{"formula": "monoclinic ZrWS3Se", "sg": "Pm, #6", "case": "uniaxial strain ε = +1.5% along [001]", "xc": "rev-vdW-DF2", "atomic volume [Å^3/atom]": 20.3}